{"compound": "Ru2Zr", "space_group": "Fd-3m", "method": "r2SCAN", "permittivity at 633 nm (ε1)": -12, "permittivity at 633 nm (ε2)": 51}
{"compound": "CuIn", "space_group": "C2/m", "method": "r2SCAN", "permittivity at 633 nm (ε1)": -17, "permittivity at 633 nm (ε2)": 35}
{"compound": "Al2LaPt2", "space_group": "I4/mmm", "method": "r2SCAN", "permittivity at 633 nm (ε1)": -11, "permittivity at 633 nm (ε2)": 11}
{"compound": "BaIrNi2", "space_group": "R-3m", "method": "r2SCAN", "permittivity at 633 nm (ε1)": -4.7, "permittivity at 633 nm (ε2)": 19}
{"compound": "CaMg4Ir", "space_group": "Pmma", "method": "r2SCAN", "permittivity at 633 nm (ε1)": -9.4, "permittivity at 633 nm (ε2)": 11}
{"compound": "Co2Ge2Nd", "space_group": "I4/mmm", "method": "r2SCAN", "permittivity at 633 nm (ε1)": 3.5, "permittivity at 633 nm (ε2)": 13}
{"compound": "Ba2CaSn6", "space_group": "P-3m1", "method": "r2SCAN", "permittivity at 633 nm (ε1)": 0.14, "permittivity at 633 nm (ε2)": 22}
{"compound": "Ag3Ca3Mg2", "space_group": "P63/mcm", "method": "r2SCAN", "permittivity at 633 nm (ε1)": -15, "permittivity at 633 nm (ε2)": 10}
{"compound": "RuV2W", "space_group": "P4/mmm", "method": "r2SCAN", "permittivity at 633 nm (ε1)": -1.7, "permittivity at 633 nm (ε2)": 39}
{"compound": "Y2ZrCu", "space_group": "P4/mmm", "method": "r2SCAN", "permittivity at 633 nm (ε1)": -5.4, "permittivity at 633 nm (ε2)": 19}
{"compound": "CoGa2Ru", "space_group": "P4/mmm", "method": "r2SCAN", "permittivity at 633 nm (ε1)": -1.2, "permittivity at 633 nm (ε2)": 20}
{"compound": "Ba2Pd3Zn", "space_group": "Pmm2", "method": "r2SCAN", "permittivity at 633 nm (ε1)": 3.3, "permittivity at 633 nm (ε2)": 13}
{"compound": "Bi5In4Sn2", "space_group": "C2/m", "method": "r2SCAN+rVV10", "permittivity at 633 nm (ε1)": -23, "permittivity at 633 nm (ε2)": 25}
{"compound": "B2GaIr5Mg2", "space_group": "P4/mbm", "method": "r2SCAN", "permittivity at 633 nm (ε1)": 4.3, "permittivity at 633 nm (ε2)": 15}
{"compound": "Ba3In2Sn2", "space_group": "Immm", "method": "r2SCAN", "permittivity at 633 nm (ε1)": 10, "permittivity at 633 nm (ε2)": 17}
{"compound": "Ca2Pt4Zn3", "space_group": "Cmce", "method": "r2SCAN", "permittivity at 633 nm (ε1)": -5.6, "permittivity at 633 nm (ε2)": 19}
{"compound": "C4Nb3Ta", "space_group": "Cmmm", "method": "r2SCAN", "permittivity at 633 nm (ε1)": -4.2, "permittivity at 633 nm (ε2)": 9.8}
{"compound": "Ga4LuNi", "space_group": "Cmcm", "method": "r2SCAN", "permittivity at 633 nm (ε1)": -2.9, "permittivity at 633 nm (ε2)": 29}
{"compound": "C2CuHf4", "space_group": "Cmcm", "method": "r2SCAN", "permittivity at 633 nm (ε1)": 0.23, "permittivity at 633 nm (ε2)": 13}
{"compound": "BCo2PY", "space_group": "I4mm", "method": "r2SCAN", "permittivity at 633 nm (ε1)": 3.8, "permittivity at 633 nm (ε2)": 19}
{"compound": "Ba2Pt6SnAs", "space_group": "C2/m", "method": "r2SCAN", "permittivity at 633 nm (ε1)": 0.56, "permittivity at 633 nm (ε2)": 20}
{"compound": "Ca5Zn2Sn5", "space_group": "Immm", "method": "r2SCAN", "permittivity at 633 nm (ε1)": 4.2, "permittivity at 633 nm (ε2)": 22}
{"compound": "Ca2TiRh5Si2", "space_group": "P4/mbm", "method": "r2SCAN", "permittivity at 633 nm (ε1)": 3.2, "permittivity at 633 nm (ε2)": 17}
{"compound": "Nb12Rh3Ta", "space_group": "Pmmm", "method": "r2SCAN", "permittivity at 633 nm (ε1)": -7.3, "permittivity at 633 nm (ε2)": 39}
{"compound": "Al2MgSr", "space_group": "Cmcm", "method": "r2SCAN", "permittivity at 633 nm (ε1)": -6.3, "permittivity at 633 nm (ε2)": 22}
{"compound": "CuSbSc2", "space_group": "Amm2", "method": "r2SCAN", "permittivity at 633 nm (ε1)": 7.0, "permittivity at 633 nm (ε2)": 12}
{"compound": "CuRh2Ta", "space_group": "P4/mmm", "method": "r2SCAN", "permittivity at 633 nm (ε1)": 20, "permittivity at 633 nm (ε2)": 36}
{"compound": "AgSn4Te5", "space_group": "I4/mmm", "method": "r2SCAN+rVV10", "permittivity at 633 nm (ε1)": -4.1, "permittivity at 633 nm (ε2)": 46}
{"compound": "Al3MnRh2", "space_group": "P4/mmm", "method": "r2SCAN", "permittivity at 633 nm (ε1)": 0.90, "permittivity at 633 nm (ε2)": 17}
{"compound": "PdPt2Zn3", "space_group": "P4/mmm", "method": "r2SCAN", "permittivity at 633 nm (ε1)": -5.4, "permittivity at 633 nm (ε2)": 14}
{"compound": "AlLa8Zn2", "space_group": "C2/m", "method": "r2SCAN", "permittivity at 633 nm (ε1)": -11, "permittivity at 633 nm (ε2)": 24}
{"compound": "Ga2MgZr", "space_group": "P4/mmm", "method": "r2SCAN", "permittivity at 633 nm (ε1)": 8.7, "permittivity at 633 nm (ε2)": 24}